## ilmenite LiNbO3 (0001) surface, d_slab = 18.9 Å
GGA-PBEsol results
electron affinity: 2.77 eV
expt.: LiNbO3 (R3c): electron affinity 1.5 eV

## ReSSe (P-1), sheet, 2 layers
HSE06@PBE results
electron affinity: 3.73 eV

## As2Se3 (C2/m), freestanding sheet, 4-layer slab
HSE03 results
electron affinity: 4.44 eV

## beta-Si3N4 (0001) surface, d_slab = 4.4 Å
HSE06 results
electron affinity: 4.24 eV
expt.: Si3N4 (amorphous): electron affinity 2.1 eV